Calculated properties

crystal, case, theory, remark, result
wet chemical oxidation of the Si-Si bond in silicon (cluster model Si(SiH3)F2-SiH3) by aqueous HO2⁻, multistep oxidation in 1 M etchant with 2 extra explicit solvent waters, ωB97M-V/SMD//B3LYP-D4, this method missed its lab check, gas-phase electronic contribution to ΔG‡ at 25 °C 14.4 kJ mol⁻¹; continuum solvation contribution to the Gibbs energy of activation at 25 °C 17.9 kJ mol⁻¹; ΔZPE term of the free-energy barrier ΔG‡ at 25 °C -5.3 kJ mol⁻¹; thermal enthalpy contribution to the Gibbs free energy of activation at 25 °C -0.4 kJ mol⁻¹; contribution of the entropy of activation to ΔG‡ at 25 °C (−TΔS‡) 1.0 kJ mol⁻¹
"acid-hydrolytic breaking of the Si-H bond of Si(SiH3)2(OH)-H by H3O⁺ in water, a cluster representing silicon", "adduct-free direct pathway, 1 M etchant, 3 added explicit waters", ωB97M-V/SMD//B3LYP-D4, "this method missed its lab check; probably too high, as the hydronium must stay beside the bond", gas-phase electronic contribution to ΔG‡ at 25 °C 41.1 kJ mol⁻¹; continuum solvation contribution to the Gibbs energy of activation at 25 °C 23.2 kJ mol⁻¹; ΔZPE term of the free-energy barrier ΔG‡ at 25 °C -2.5 kJ mol⁻¹; thermal enthalpy contribution to the Gibbs free energy of activation at 25 °C -1.6 kJ mol⁻¹; contribution of the entropy of activation to ΔG‡ at 25 °C (−TΔS‡) 55.2 kJ mol⁻¹
aqueous reaction of H2O2 with GeH2(GeH3)-GeH3 (a model cluster for germanium) that oxidizes the Ge–Ge bond, "[etchant] = 1 mol/L, no additional explicit waters, single-step oxidation", ωB97M-V/SMD//B3LYP-D4, "this method missed its lab check; a closed shell was kept, though an open one is lower; B3LYP-D4 and ωB97M-V disagree, so the saddle may be misplaced; probably too high, as this functional overestimates saddles with a long O-O bond; ωB97M-V's barriers for Ge and SiGe are far above those from measured etch rates", gas-phase electronic contribution to ΔG‡ at 25 °C 155.0 kJ mol⁻¹; continuum solvation contribution to the Gibbs energy of activation at 25 °C -1.3 kJ mol⁻¹; ΔZPE term of the free-energy barrier ΔG‡ at 25 °C -2.7 kJ mol⁻¹; thermal enthalpy contribution to the Gibbs free energy of activation at 25 °C 2.5 kJ mol⁻¹; contribution of the entropy of activation to ΔG‡ at 25 °C (−TΔS‡) 35.1 kJ mol⁻¹
Si-H oxidation of SiH(OH)2-H by H2O2(aq), "etchant conc. 1 M, single-step oxidation, 3 added explicit H₂O", ωB97M-V/SMD//B3LYP-D4, this method missed its lab check, gas-phase electronic contribution to ΔG‡ at 25 °C 118.5 kJ mol⁻¹; continuum solvation contribution to the Gibbs energy of activation at 25 °C -49.9 kJ mol⁻¹; ΔZPE term of the free-energy barrier ΔG‡ at 25 °C 2.0 kJ mol⁻¹; thermal enthalpy contribution to the Gibbs free energy of activation at 25 °C 0.0 kJ mol⁻¹; contribution of the entropy of activation to ΔG‡ at 25 °C (−TΔS‡) 45.3 kJ mol⁻¹
"Si(OH)3-NHSi(NH2)3 + HF reaction in water (Si–N bond breaking, silicon nitride cluster model)", "3 added explicit waters, c(etchant) = 1 mol/L, along the associative path", ωB97M-V/SMD//B3LYP-D4, this method missed its lab check; ωB97M-V's Si-N barriers are far below those from measured etch rates, gas-phase electronic contribution to ΔG‡ at 25 °C -12.0 kJ mol⁻¹; continuum solvation contribution to the Gibbs energy of activation at 25 °C 62.9 kJ mol⁻¹; ΔZPE term of the free-energy barrier ΔG‡ at 25 °C -3.7 kJ mol⁻¹; thermal enthalpy contribution to the Gibbs free energy of activation at 25 °C 0.5 kJ mol⁻¹; contribution of the entropy of activation to ΔG‡ at 25 °C (−TΔS‡) -2.7 kJ mol⁻¹
"aqueous cleavage of the Si-C bond of SiF3-CH2NH2 (a cluster model of a low-k film, as made or after a plasma) by water", "microsolvated by 3 additional waters, in pure water, associative channel", ωB97M-V/SMD//B3LYP-D4, this method missed its lab check, gas-phase electronic contribution to ΔG‡ at 25 °C 161.5 kJ mol⁻¹; continuum solvation contribution to the Gibbs energy of activation at 25 °C -20.7 kJ mol⁻¹; ΔZPE term of the free-energy barrier ΔG‡ at 25 °C -9.8 kJ mol⁻¹; thermal enthalpy contribution to the Gibbs free energy of activation at 25 °C -2.7 kJ mol⁻¹; contribution of the entropy of activation to ΔG‡ at 25 °C (−TΔS‡) 6.0 kJ mol⁻¹
reaction of HF with Zr(OH)2F–OZr(OH)3 (model compound for ZrO2) that cleaves the Zr–O linkage in aqueous solution, "3 additional explicit water molecules, 1 M etchant, pathway in which the metal first binds the incoming group", ωB97M-V/SMD//B3LYP-D4, "this method missed its lab check; the metal has fewer neighbors than in many solids, so may react far more easily than its film; the metal may hold too few waters; ωB97M-V's barriers on metals are below measured ones; forms with a further bridge, which can be much lower, were left out", gas-phase electronic contribution to ΔG‡ at 25 °C -7.4 kJ mol⁻¹; continuum solvation contribution to the Gibbs energy of activation at 25 °C 74.9 kJ mol⁻¹; ΔZPE term of the free-energy barrier ΔG‡ at 25 °C -12.2 kJ mol⁻¹; thermal enthalpy contribution to the Gibbs free energy of activation at 25 °C -5.4 kJ mol⁻¹; contribution of the entropy of activation to ΔG‡ at 25 °C (−TΔS‡) 9.8 kJ mol⁻¹
the aqueous oxidation of the Si-H bond of Si(SiH3)(OH)2-H (a cluster model of silicon) by H2O2 with HCl, "3 further explicit waters, etchant at 1 mol/L, its parts already together, multistep oxidation", ωB97M-V/SMD//B3LYP-D4, this method missed its lab check, gas-phase electronic contribution to ΔG‡ at 25 °C 47.2 kJ mol⁻¹; continuum solvation contribution to the Gibbs energy of activation at 25 °C 7.7 kJ mol⁻¹; ΔZPE term of the free-energy barrier ΔG‡ at 25 °C -1.5 kJ mol⁻¹; thermal enthalpy contribution to the Gibbs free energy of activation at 25 °C -1.8 kJ mol⁻¹; contribution of the entropy of activation to ΔG‡ at 25 °C (−TΔS‡) 56.0 kJ mol⁻¹
OH⁻-mediated Si–O bond scission in the SiO2 model cluster Si(OSiH3)(OH)2-OSiH3 in water, "6 added explicit waters, c(etchant) = 1 mol/L, along the associative path", ωB97M-V/SMD//B3LYP-D4, this method missed its lab check, gas-phase electronic contribution to ΔG‡ at 25 °C 52.3 kJ mol⁻¹; continuum solvation contribution to the Gibbs energy of activation at 25 °C 4.6 kJ mol⁻¹; ΔZPE term of the free-energy barrier ΔG‡ at 25 °C 0.9 kJ mol⁻¹; thermal enthalpy contribution to the Gibbs free energy of activation at 25 °C -5.1 kJ mol⁻¹; contribution of the entropy of activation to ΔG‡ at 25 °C (−TΔS‡) 13.2 kJ mol⁻¹
reaction of H3O⁺(aq) with the SnO2 model cluster Sn(OH)3-OSn(OH)3 that hydrolyzes the Sn–O bond, "reactants plus 3 explicit H2O, etchant conc. 1 M, hydrolysis route", ωB97M-V/SMD//B3LYP-D4, "this method missed its lab check; the metal has fewer neighbors than in many solids, so may react far more easily than its film; the metal may hold too few waters; ωB97M-V's barriers on metals are below measured ones; forms with a further bridge, which can be much lower, were left out", gas-phase electronic contribution to ΔG‡ at 25 °C 26.5 kJ mol⁻¹; continuum solvation contribution to the Gibbs energy of activation at 25 °C 21.9 kJ mol⁻¹; thermal enthalpy contribution to the Gibbs free energy of activation at 25 °C -3.2 kJ mol⁻¹; contribution of the entropy of activation to ΔG‡ at 25 °C (−TΔS‡) 5.4 kJ mol⁻¹
aqueous Si–N bond cleavage in SiF3-NHSi(NH2)3 (Si3N4 cluster model) by H2O with the assistance of H3PO4, "3 added explicit waters, c(etchant) = 1 mol/L, along the associative path", ωB97M-V/SMD//B3LYP-D4, this method missed its lab check; ωB97M-V's Si-N barriers are far below those from measured etch rates, gas-phase electronic contribution to ΔG‡ at 25 °C 7.0 kJ mol⁻¹; continuum solvation contribution to the Gibbs energy of activation at 25 °C 20.3 kJ mol⁻¹; ΔZPE term of the free-energy barrier ΔG‡ at 25 °C -9.8 kJ mol⁻¹; thermal enthalpy contribution to the Gibbs free energy of activation at 25 °C -2.8 kJ mol⁻¹; contribution of the entropy of activation to ΔG‡ at 25 °C (−TΔS‡) 6.2 kJ mol⁻¹
reaction of H3O⁺(aq) with the SiGe model cluster Ge(SiH3)3-OH that hydrolyzes the Ge–O bond, "3 added explicit waters, c(etchant) = 1 mol/L, along the associative path", ωB97M-V/SMD//B3LYP-D4, this method missed its lab check, gas-phase electronic contribution to ΔG‡ at 25 °C -61.3 kJ mol⁻¹; continuum solvation contribution to the Gibbs energy of activation at 25 °C 38.7 kJ mol⁻¹; ΔZPE term of the free-energy barrier ΔG‡ at 25 °C 2.1 kJ mol⁻¹; thermal enthalpy contribution to the Gibbs free energy of activation at 25 °C -1.6 kJ mol⁻¹; contribution of the entropy of activation to ΔG‡ at 25 °C (−TΔS‡) 57.2 kJ mol⁻¹
"Si(OH)3-NH2 + NH3 reaction in water (Si–N bond breaking, silicon nitride cluster model)", "3 added explicit waters, c(etchant) = 1 mol/L, along the associative path", ωB97M-V/SMD//B3LYP-D4, this method missed its lab check; ωB97M-V's Si-N barriers are far below those from measured etch rates, gas-phase electronic contribution to ΔG‡ at 25 °C -9.9 kJ mol⁻¹; continuum solvation contribution to the Gibbs energy of activation at 25 °C -11.2 kJ mol⁻¹; ΔZPE term of the free-energy barrier ΔG‡ at 25 °C 17.9 kJ mol⁻¹; thermal enthalpy contribution to the Gibbs free energy of activation at 25 °C -3.4 kJ mol⁻¹; contribution of the entropy of activation to ΔG‡ at 25 °C (−TΔS‡) 57.4 kJ mol⁻¹
"acid-hydrolytic breaking of the Si-H bond of Si(SiH3)2F-H by H3O⁺ in water, a cluster representing silicon", "3 added explicit waters, c(etchant) = 1 mol/L, along the associative path", ωB97M-V/SMD//B3LYP-D4, "this method missed its lab check; probably too high, as the hydronium must stay beside the bond", gas-phase electronic contribution to ΔG‡ at 25 °C 83.9 kJ mol⁻¹; continuum solvation contribution to the Gibbs energy of activation at 25 °C -24.3 kJ mol⁻¹; ΔZPE term of the free-energy barrier ΔG‡ at 25 °C -4.3 kJ mol⁻¹; thermal enthalpy contribution to the Gibbs free energy of activation at 25 °C -2.6 kJ mol⁻¹; contribution of the entropy of activation to ΔG‡ at 25 °C (−TΔS‡) 56.4 kJ mol⁻¹
aqueous oxidation of the Ge-Ge bond of GeH3-GeH3 (a cluster model of germanium) by H2SO5, one-step oxidation by 1 molar preassociated etchant with 3 added explicit waters, ωB97M-V/SMD//B3LYP-D4, "this method missed its lab check; B3LYP-D4 and ωB97M-V disagree, so the saddle may be misplaced; probably too high, as this functional overestimates saddles with a long O-O bond; ωB97M-V's barriers for Ge and SiGe are far above those from measured etch rates", gas-phase electronic contribution to ΔG‡ at 25 °C 106.3 kJ mol⁻¹; continuum solvation contribution to the Gibbs energy of activation at 25 °C 6.4 kJ mol⁻¹; ΔZPE term of the free-energy barrier ΔG‡ at 25 °C -4.3 kJ mol⁻¹; thermal enthalpy contribution to the Gibbs free energy of activation at 25 °C 2.7 kJ mol⁻¹; contribution of the entropy of activation to ΔG‡ at 25 °C (−TΔS‡) 42.2 kJ mol⁻¹
"cleavage of the Ti–O bond of Ti(OSiH3)2(OH)–OSiH3, a molecular model of titanium silicate, by HF together with H3O⁺ in water", "3 additional explicit water molecules, 1 M preassociated etchant, incoming ligand binds to the metal first", ωB97M-V/SMD//B3LYP-D4, "this method missed its lab check; the metal has fewer neighbors than in many solids, so may react far more easily than its film; the metal may hold too few waters; ωB97M-V's barriers on metals are below measured ones; forms with a further bridge, which can be much lower, were left out", gas-phase electronic contribution to ΔG‡ at 25 °C 27.5 kJ mol⁻¹; continuum solvation contribution to the Gibbs energy of activation at 25 °C 15.2 kJ mol⁻¹; ΔZPE term of the free-energy barrier ΔG‡ at 25 °C -4.1 kJ mol⁻¹; thermal enthalpy contribution to the Gibbs free energy of activation at 25 °C -0.7 kJ mol⁻¹; contribution of the entropy of activation to ΔG‡ at 25 °C (−TΔS‡) -0.5 kJ mol⁻¹
aqueous-phase oxidation of the germanium–silicon bond in Ge(SiH3)2(OH)-SiH3 (a model cluster for SiGe) using H2O2 as the oxidant along with HF, stepwise oxidation by 1 molar preassociated etchant with 3 added explicit waters, ωB97M-V/SMD//B3LYP-D4, this method missed its lab check; ωB97M-V's barriers for Ge and SiGe are far above those from measured etch rates, gas-phase electronic contribution to ΔG‡ at 25 °C -8.9 kJ mol⁻¹; continuum solvation contribution to the Gibbs energy of activation at 25 °C 27.6 kJ mol⁻¹; ΔZPE term of the free-energy barrier ΔG‡ at 25 °C 3.7 kJ mol⁻¹; thermal enthalpy contribution to the Gibbs free energy of activation at 25 °C 4.3 kJ mol⁻¹; contribution of the entropy of activation to ΔG‡ at 25 °C (−TΔS‡) 44.7 kJ mol⁻¹
"GeH(SiH3)2-GeH3 as a SiGe cluster model, Ge-Ge bond oxidized by CH3CO3H(aq)", "etchant conc. 1 M, single-step oxidation, 3 added explicit H₂O", ωB97M-V/SMD//B3LYP-D4, "this method missed its lab check; B3LYP-D4 and ωB97M-V disagree, so the saddle may be misplaced; probably too high, as this functional overestimates saddles with a long O-O bond; ωB97M-V's barriers for Ge and SiGe are far above those from measured etch rates", gas-phase electronic contribution to ΔG‡ at 25 °C 132.6 kJ mol⁻¹; continuum solvation contribution to the Gibbs energy of activation at 25 °C -25.7 kJ mol⁻¹; ΔZPE term of the free-energy barrier ΔG‡ at 25 °C -3.6 kJ mol⁻¹; thermal enthalpy contribution to the Gibbs free energy of activation at 25 °C 5.6 kJ mol⁻¹; contribution of the entropy of activation to ΔG‡ at 25 °C (−TΔS‡) 42.4 kJ mol⁻¹
aqueous cleavage of the Si-N bond of the silicon oxynitride cluster model Si(OSiH3)2(NH2)-NHSiH3 by F⁻ with NH4⁺, "extra explicit H2O: 3, etchant: 1 mol/L, preassociated, mechanism: associative", ωB97M-V/SMD//B3LYP-D4, this method missed its lab check; ωB97M-V's Si-N barriers are far below those from measured etch rates, gas-phase electronic contribution to ΔG‡ at 25 °C -80.0 kJ mol⁻¹; continuum solvation contribution to the Gibbs energy of activation at 25 °C 43.7 kJ mol⁻¹; ΔZPE term of the free-energy barrier ΔG‡ at 25 °C 13.0 kJ mol⁻¹; thermal enthalpy contribution to the Gibbs free energy of activation at 25 °C -3.3 kJ mol⁻¹; contribution of the entropy of activation to ΔG‡ at 25 °C (−TΔS‡) 64.5 kJ mol⁻¹
the aqueous cleavage of the Si-O bond of Si(CH3)(OH)2-OSiH3 (a cluster model of a low-k organosilicate) by F⁻, "no further explicit waters, etchant at 1 mol/L, associative path", ωB97M-V/SMD//B3LYP-D4, this method missed its lab check; with so few waters the barrier may be far off, gas-phase electronic contribution to ΔG‡ at 25 °C -9.9 kJ mol⁻¹; continuum solvation contribution to the Gibbs energy of activation at 25 °C 39.2 kJ mol⁻¹; ΔZPE term of the free-energy barrier ΔG‡ at 25 °C -0.1 kJ mol⁻¹; thermal enthalpy contribution to the Gibbs free energy of activation at 25 °C -1.8 kJ mol⁻¹; contribution of the entropy of activation to ΔG‡ at 25 °C (−TΔS‡) 6.5 kJ mol⁻¹
the aqueous cleavage of the Si-C bond of Si(OH)3-CH2SiH3 (a cluster model of SiC or SiCO) by water, "6 further explicit waters, in pure water, associative path", ωB97M-V/SMD//B3LYP-D4, this method missed its lab check, gas-phase electronic contribution to ΔG‡ at 25 °C 100.5 kJ mol⁻¹; continuum solvation contribution to the Gibbs energy of activation at 25 °C 14.4 kJ mol⁻¹; ΔZPE term of the free-energy barrier ΔG‡ at 25 °C 7.4 kJ mol⁻¹; thermal enthalpy contribution to the Gibbs free energy of activation at 25 °C -5.6 kJ mol⁻¹; contribution of the entropy of activation to ΔG‡ at 25 °C (−TΔS‡) 60.1 kJ mol⁻¹
the aqueous cleavage of the Si-O bond of Si(CH3)2(OH)-OSi(OH)3 (a cluster model of a low-k organosilicate) by HF with H3PO4, "3 further explicit waters, etchant at 1 mol/L, its parts already together, associative path", ωB97M-V/SMD//B3LYP-D4, this method missed its lab check, gas-phase electronic contribution to ΔG‡ at 25 °C -40.5 kJ mol⁻¹; continuum solvation contribution to the Gibbs energy of activation at 25 °C 49.2 kJ mol⁻¹; ΔZPE term of the free-energy barrier ΔG‡ at 25 °C 12.7 kJ mol⁻¹; thermal enthalpy contribution to the Gibbs free energy of activation at 25 °C -3.9 kJ mol⁻¹; contribution of the entropy of activation to ΔG‡ at 25 °C (−TΔS‡) 65.2 kJ mol⁻¹
reaction of HF with SiH2(GeH3)–GeH3 (model compound for SiGe) that cleaves the Si–Ge linkage in aqueous solution, "1 further explicit water, etchant at 1 mol/L, associative path", ωB97M-V/SMD//B3LYP-D4, this method missed its lab check; ωB97M-V's barriers for Ge and SiGe are far above those from measured etch rates, gas-phase electronic contribution to ΔG‡ at 25 °C 186.3 kJ mol⁻¹; continuum solvation contribution to the Gibbs energy of activation at 25 °C -95.7 kJ mol⁻¹; ΔZPE term of the free-energy barrier ΔG‡ at 25 °C 4.1 kJ mol⁻¹; thermal enthalpy contribution to the Gibbs free energy of activation at 25 °C 2.2 kJ mol⁻¹; contribution of the entropy of activation to ΔG‡ at 25 °C (−TΔS‡) 37.1 kJ mol⁻¹
reaction of H3O⁺(aq) with the SiO2 model cluster Si(OH)3-OSiH3 that hydrolyzes the Si–O bond, "4 added explicit waters, c(etchant) = 1 mol/L, along the associative path", ωB97M-V/SMD//B3LYP-D4, "this method missed its lab check; probably too high, as the hydronium must stay beside the bond", gas-phase electronic contribution to ΔG‡ at 25 °C -22.2 kJ mol⁻¹; continuum solvation contribution to the Gibbs energy of activation at 25 °C 39.2 kJ mol⁻¹; ΔZPE term of the free-energy barrier ΔG‡ at 25 °C 5.8 kJ mol⁻¹; thermal enthalpy contribution to the Gibbs free energy of activation at 25 °C -5.6 kJ mol⁻¹; contribution of the entropy of activation to ΔG‡ at 25 °C (−TΔS‡) 65.9 kJ mol⁻¹